Computed values

Task: estimate the r²SCAN result for Sc6GeTe5 in C2/m, #12.
Answer: average Bader charge of Sc 1.54 e, average Bader charge of Ge -2.21 e and average Bader charge of Te -1.41 e

Task: estimate the r²SCAN result for Pd15Fe4Cr in P4/mmm, #123.
Answer: average Bader charge of Cr 1.00 e, average Bader charge of Fe 0.85 e and average Bader charge of Pd -0.29 e

Task: estimate the r2SCAN+rVV10 result for LiNaKI3 in P21/m, #11.
Answer: average Bader charge of K 0.84 e, average Bader charge of Na 0.87 e, average Bader charge of Li 0.89 e and average Bader charge of I -0.86 e

Task: estimate the r2SCAN+rVV10 result for LaCa2LiTe4 in P2/m, #10.
Answer: average Bader charge of Li 0.91 e, average Bader charge of Ca 1.47 e, average Bader charge of La 1.75 e and average Bader charge of Te -1.40 e

Q: What does r²SCAN give for Y4CS3 in Cmmm, #65?
A: The average Bader charge of Y is 1.79 e, the average Bader charge of C is -2.38 e and the average Bader charge of S is -1.60 e.

Task: estimate the r2SCAN+rVV10 result for Cs2LiCdSb2 in Ibam.
Answer: average Bader charge of Cs 0.68 e, average Bader charge of Li 0.87 e, average Bader charge of Cd 0.22 e and average Bader charge of Sb -1.22 e

Task: estimate the r²SCAN result for Cs2Mo3O9(TeO3) in P63.
Answer: average Bader charge of Cs 0.92 e, average Bader charge of Mo 2.83 e, average Bader charge of Te 2.41 e and average Bader charge of O -1.06 e

Q: What does r²SCAN give for InZnAuLa in F-43m, #216?
A: The average Bader charge of La is 1.46 e, the average Bader charge of Au is -1.14 e, the average Bader charge of Zn is -0.35 e and the average Bader charge of In is 0.03 e.

Task: estimate the r2SCAN+rVV10 result for Li2Nb4O11 in C2/m.
Answer: average Bader charge of Li 0.93 e, average Bader charge of Nb 2.79 e and average Bader charge of O -1.18 e

Q: What does r²SCAN give for InCoFeNb in F-43m, #216?
A: The average Bader charge of Nb is 0.87 e, the average Bader charge of Fe is -0.38 e, the average Bader charge of Co is -0.49 e and the average Bader charge of In is 0.00 e.

Q: What does r²SCAN give for Mn4MgS8 in F-43m, #216?
A: The average Bader charge of Mg is 1.67 e, the average Bader charge of Mn is 1.36 e and the average Bader charge of S is -0.89 e.

Task: estimate the r²SCAN result for CaAg(SeO3)2 in C2/c.
Answer: average Bader charge of Ag 1.02 e, average Bader charge of Ca 1.67 e, average Bader charge of Se 2.03 e and average Bader charge of O -1.12 e

Q: What does r²SCAN give for SnMnAgSe4 in Imma, #74?
A: The average Bader charge of Ag is 0.35 e, the average Bader charge of Mn is 1.20 e, the average Bader charge of Sn is 1.36 e and the average Bader charge of Se is -0.73 e.

Task: estimate the r²SCAN result for Ga3Co4Ti2 in P-3m1, #164.
Answer: average Bader charge of Ti 1.34 e, average Bader charge of Co -0.57 e and average Bader charge of Ga -0.13 e

Task: estimate the r2SCAN+rVV10 result for SrBa3S4 in Cmmm, #65.
Answer: average Bader charge of Ba 1.46 e, average Bader charge of Sr 1.54 e and average Bader charge of S -1.48 e

Q: What does r²SCAN give for Zr3HfSc4N8 in R-3m, #166?
A: The average Bader charge of Sc is 1.79 e, the average Bader charge of Hf is 2.17 e, the average Bader charge of Zr is 2.08 e and the average Bader charge of N is -1.95 e.